{"compound": "CH₃CH(CH₃)CHC(CH₃)CH₃ on the (101̄1) surface of ruthenium", "method": "detailed balance with unit sticking on r2SCAN+rVV10//rev-vdW-DF2", "remark": "the same calculation in rev-vdW-DF2 missed its lab check on binding energies", "log10 k_des (s⁻¹) at 200 °C": -1.3, "log10 k_des (s⁻¹) at 300 °C": 2.2, "log10 k_des (s⁻¹) at 400 °C": 4.7}
{"compound": "BCl3 adsorbed on Rh(211)", "method": "detailed balance with unit sticking on r2SCAN+rVV10//rev-vdW-DF2", "remark": "the same calculation in rev-vdW-DF2 missed its lab check on binding energies; the slab's lower magnetic state isn't used", "log10 k_des (s⁻¹) at 200 °C": -6.1, "log10 k_des (s⁻¹) at 300 °C": -2.3, "log10 k_des (s⁻¹) at 400 °C": 0.4}
{"compound": "AlH(CH₃)Cl adspecies on the Al termination of CuAl₂(001) (theta phase)", "method": "detailed balance with unit sticking on rev-vdW-DF2", "remark": "this method missed its lab check on binding energies", "log10 k_des (s⁻¹) at 200 °C": -0.3, "log10 k_des (s⁻¹) at 300 °C": 2.7, "log10 k_des (s⁻¹) at 400 °C": 4.8}
{"compound": "SiBr₃CH₃ on the (110) surface of tungsten", "method": "detailed balance with unit sticking on optB88-vdW//rev-vdW-DF2", "remark": "the same calculation in rev-vdW-DF2 missed its lab check on binding energies", "log10 k_des (s⁻¹) at 200 °C": 7.1, "log10 k_des (s⁻¹) at 300 °C": 8.7, "log10 k_des (s⁻¹) at 400 °C": 9.8}
{"compound": "TaBr₃* on Si-terminated TaSi₂(101̄2)", "method": "detailed balance with unit sticking on RPBE//rev-vdW-DF2", "remark": "the same calculation in rev-vdW-DF2 missed its lab check on binding energies; the surface itself rearranges", "log10 k_des (s⁻¹) at 200 °C": -13.8, "log10 k_des (s⁻¹) at 300 °C": -8.1, "log10 k_des (s⁻¹) at 400 °C": -4.2}
{"compound": "CH₃I/t-WSi₂(112) (Si-terminated)", "method": "detailed balance with unit sticking on optB88-vdW//rev-vdW-DF2", "remark": "the same calculation in rev-vdW-DF2 missed its lab check on binding energies", "log10 k_des (s⁻¹) at 200 °C": 9.5, "log10 k_des (s⁻¹) at 300 °C": 10.3, "log10 k_des (s⁻¹) at 400 °C": 10.9}
{"compound": "CH₂NH on the (111) surface of copper", "method": "detailed balance with unit sticking on r2SCAN+rVV10//rev-vdW-DF2", "remark": "the same calculation in rev-vdW-DF2 missed its lab check on binding energies", "log10 k_des (s⁻¹) at 200 °C": 6.9, "log10 k_des (s⁻¹) at 300 °C": 8.4, "log10 k_des (s⁻¹) at 400 °C": 9.5}
{"compound": "adsorbed F atom on the Si-terminated PtSi(011) surface (axes b < a < c)", "method": "detailed balance with unit sticking on optB88-vdW//rev-vdW-DF2", "remark": "the same calculation in rev-vdW-DF2 missed its lab check on binding energies", "log10 k_des (s⁻¹) at 200 °C": -45.0, "log10 k_des (s⁻¹) at 300 °C": -34.6, "log10 k_des (s⁻¹) at 400 °C": -27.3}
{"compound": "cyclo[CH2CH2CH2CHCH] adsorbed on Ni-terminated δ-Ni2Si(100) (axes b < a < c)", "method": "detailed balance with unit sticking on r2SCAN+rVV10//rev-vdW-DF2", "remark": "the same calculation in rev-vdW-DF2 missed its lab check on binding energies", "log10 k_des (s⁻¹) at 200 °C": -0.9, "log10 k_des (s⁻¹) at 300 °C": 2.3, "log10 k_des (s⁻¹) at 400 °C": 4.5}
{"compound": "CH2CCH2 adsorbed on Al/Rh-terminated RhAl(110)", "method": "detailed balance with unit sticking on RPBE//rev-vdW-DF2", "remark": "the same calculation in rev-vdW-DF2 missed its lab check on binding energies", "log10 k_des (s⁻¹) at 200 °C": 11.4, "log10 k_des (s⁻¹) at 300 °C": 12.4, "log10 k_des (s⁻¹) at 400 °C": 13.2}
{"compound": "AlF₂I adsorbed on Al-terminated γ-TiAl(110)", "method": "detailed balance with unit sticking on rev-vdW-DF2", "remark": "this method missed its lab check on binding energies", "log10 k_des (s⁻¹) at 200 °C": -6.0, "log10 k_des (s⁻¹) at 300 °C": -1.9, "log10 k_des (s⁻¹) at 400 °C": 0.9}
{"compound": "Ru(CO)5 adsorbed on Al-terminated RuAl(100)", "method": "detailed balance with unit sticking on r2SCAN+rVV10//rev-vdW-DF2", "remark": "the same calculation in rev-vdW-DF2 missed its lab check on binding energies", "log10 k_des (s⁻¹) at 200 °C": -4.6, "log10 k_des (s⁻¹) at 300 °C": -0.4, "log10 k_des (s⁻¹) at 400 °C": 2.6}
{"compound": "CO₂* on the Si-terminated RhSi(011) surface (MnP structure type, axes b < a < c)", "method": "detailed balance with unit sticking on rev-vdW-DF2", "remark": "this method missed its lab check on binding energies", "log10 k_des (s⁻¹) at 200 °C": 8.4, "log10 k_des (s⁻¹) at 300 °C": 9.7, "log10 k_des (s⁻¹) at 400 °C": 10.6}
{"compound": "H₂O on Si-terminated C54-TiSi₂(111)", "method": "detailed balance with unit sticking on rev-vdW-DF2", "remark": "this method missed its lab check on binding energies", "log10 k_des (s⁻¹) at 200 °C": 12.4, "log10 k_des (s⁻¹) at 300 °C": 12.8, "log10 k_des (s⁻¹) at 400 °C": 13.1}
{"compound": "(CH3)2NNH2 adsorbed on N-terminated ε-TaN(10-11)", "method": "detailed balance with unit sticking on rev-vdW-DF2", "remark": "this method missed its lab check on binding energies", "log10 k_des (s⁻¹) at 200 °C": -3.0, "log10 k_des (s⁻¹) at 300 °C": 0.6, "log10 k_des (s⁻¹) at 400 °C": 3.1}
{"compound": "H₂O adsorbate on Ru/Si-terminated RuSi(110) in the CsCl structure", "method": "detailed balance with unit sticking on r2SCAN+rVV10//rev-vdW-DF2", "remark": "the same calculation in rev-vdW-DF2 missed its lab check on binding energies", "log10 k_des (s⁻¹) at 200 °C": 9.5, "log10 k_des (s⁻¹) at 300 °C": 10.3, "log10 k_des (s⁻¹) at 400 °C": 10.9}
{"compound": "SiCl4 adsorbed on Si-terminated NbSi2(10-12)", "method": "detailed balance with unit sticking on r2SCAN+rVV10//rev-vdW-DF2", "remark": "the same calculation in rev-vdW-DF2 missed its lab check on binding energies", "log10 k_des (s⁻¹) at 200 °C": 11.9, "log10 k_des (s⁻¹) at 300 °C": 12.5, "log10 k_des (s⁻¹) at 400 °C": 12.8}
{"compound": "CoCl₂ adsorbed on the Co/Si-terminated CoSi(100) surface", "method": "detailed balance with unit sticking on RPBE//rev-vdW-DF2", "remark": "the same calculation in rev-vdW-DF2 missed its lab check on binding energies", "log10 k_des (s⁻¹) at 200 °C": -9.1, "log10 k_des (s⁻¹) at 300 °C": -4.4, "log10 k_des (s⁻¹) at 400 °C": -1.1}
{"compound": "CH2NH adsorbed on Al/Co-terminated CoAl(110)", "method": "detailed balance with unit sticking on rev-vdW-DF2", "remark": "this method missed its lab check on binding energies", "log10 k_des (s⁻¹) at 200 °C": -3.1, "log10 k_des (s⁻¹) at 300 °C": 0.6, "log10 k_des (s⁻¹) at 400 °C": 3.1}
{"compound": "CH₃CH(CH₃)NCCH₂* on Si-terminated CoSi₂(111)", "method": "detailed balance with unit sticking on RPBE//rev-vdW-DF2", "remark": "the same calculation in rev-vdW-DF2 missed its lab check on binding energies", "log10 k_des (s⁻¹) at 200 °C": 7.6, "log10 k_des (s⁻¹) at 300 °C": 9.6, "log10 k_des (s⁻¹) at 400 °C": 11.0}
{"compound": "SiI3OCH(CH2N(CH3)2)(CH3) adsorbed on Ni/Si-terminated NiSi(111)", "method": "detailed balance with unit sticking on optB88-vdW//rev-vdW-DF2", "remark": "the same calculation in rev-vdW-DF2 missed its lab check on binding energies", "log10 k_des (s⁻¹) at 200 °C": 0.5, "log10 k_des (s⁻¹) at 300 °C": 3.8, "log10 k_des (s⁻¹) at 400 °C": 6.1}
{"compound": "Al(N(CH3)2)2(CH3) adsorbed on Al-terminated Al3Ta(110)", "method": "detailed balance with unit sticking on rev-vdW-DF2", "remark": "this method missed its lab check on binding energies", "log10 k_des (s⁻¹) at 200 °C": -9.1, "log10 k_des (s⁻¹) at 300 °C": -3.9, "log10 k_des (s⁻¹) at 400 °C": -0.3}
{"compound": "Al(Me-amd)Cl₂ on the Al/Ni-terminated NiAl(110) surface", "system": "Me-amd: N,N'-dimethylacetamidinate", "method": "detailed balance with unit sticking on r2SCAN+rVV10//rev-vdW-DF2", "remark": "the same calculation in rev-vdW-DF2 missed its lab check on binding energies", "log10 k_des (s⁻¹) at 200 °C": 2.7, "log10 k_des (s⁻¹) at 300 °C": 5.6, "log10 k_des (s⁻¹) at 400 °C": 7.6}
{"compound": "SiH₃OH on the (110) surface of molybdenum", "method": "detailed balance with unit sticking on optB88-vdW//rev-vdW-DF2", "remark": "the same calculation in rev-vdW-DF2 missed its lab check on binding energies; some starts fell apart, so it may be short-lived", "log10 k_des (s⁻¹) at 200 °C": -8.4, "log10 k_des (s⁻¹) at 300 °C": -4.0, "log10 k_des (s⁻¹) at 400 °C": -0.9}